Calculated properties

* gaseous Zn(SMe), name: (methanethiolato)zinc: binary-encounter-Bethe (BEB) theory on G0W0 levels//ωB97X-D3(BJ) (remark: not checked against measurements) total electron ionization cross section at 50 eV 10.8 Å², total electron ionization cross section at 70 eV 11.0 Å², total electron ionization cross section at 100 eV 10.5 Å², total electron ionization cross section at 200 eV 8.35 Å², total electron ionization cross section at 500 eV 5.11 Å², total electron ionization cross section at 1000 eV 3.21 Å²
* AlN, zirconium on the aluminum site next to oxygen on the nitrogen site (ZrAl–ON), charge -1, spin 1/2, about Cs symmetry, nucleus: Al with 4 N at 1.85 to 1.89 Å, 3.32 Å from the atom with the most spin, mean of 2 alike: HSE (remark: the isotropic part lacks core polarization) smallest-magnitude principal value of the ²⁷Al hyperfine tensor 22.0 MHz, ²⁷Al principal hyperfine constant Aii (middle in magnitude) 22.4 MHz, largest-magnitude principal component of A(²⁷Al) 26.4 MHz
* wurtzite ZnO (space group P63mc), Pt on Zn's site, net spin 2 μB at charge +2 and 1 μB at charge +1: HISS + one-dimensional multiphonon theory with HSE06 coupling (remark: the spin is unsure; such values missed their lab check badly, and real capture can be far faster) σp (direct multiphonon, 300 K, q = +1) 1.8e-17 cm²
* monoclinic HfO₂, strontium on the hafnium site next to niobium on the hafnium site (SrHf–NbHf), charge 0, spin 1/2, about C1 symmetry, nucleus: Nb with 7 O at 1.83 to 2.27 Å, part of the defect, 3.87 Å from the atom with the most spin: HSE (remark: transition-metal guests' couplings missed their lab check; this charge is never the stable one) isotropic part of the ⁹³Nb hyperfine tensor -0.28 MHz, dipolar ⁹³Nb hyperfine coupling T (A∥ = A_iso + 2T) 0.23 MHz
* single H-for-Rh substitution 4.3 Å under the mixed Al–Rh termination of RhAl(110), H sitting off-center within the vacancy, E_f of the vacancy included: BEEF-vdW on rescaled rev-vdW-DF2 geometries (remark: the same calculation in rev-vdW-DF2 missed its lab check on pure metals) substitution energy of H for Rh, H from gaseous ½ H₂, Rh returned to solid Rh 3.01 eV
* one S atom on a suspended h-BN monolayer with a N-centred tetravacancy (the N and its three nearest neighbours removed): rev-vdW-DF2 on r2SCAN+rVV10 geometries (remark: barely checked against measurements) binding energy Eb at the lowest-energy site (with respect to the isolated atom, positive for binding) 5.79 eV
* bulk GaP (F-43m) in which 1.56% of the phosphorus sites are occupied by oxygen (impurity density 3.9×10²⁰ cm⁻³), periodic neutral impurities, r2SCAN lattice of the undoped host, spin-orbit coupling neglected: r²SCAN (remark: not checked against measurements) calculated ΔEg on doping (host-like band edges) 0.061 eV
* oxygen atom transfer between IrH(PF₃)₃ and N₂O to give IrH(O)(PF₃)₃ and N₂ in the gas phase: ωB97X-D3(BJ) (remark: a species has a lower, rearranged form; a species is a high-lying triplet, not what would really form) Ir-O bond length in the first product (bond formed by the reaction) 1.86 Å, MBO of the newly formed Ir–O bond in product 1 1.28, q_Ir (Hirshfeld, product 1) -0.07 e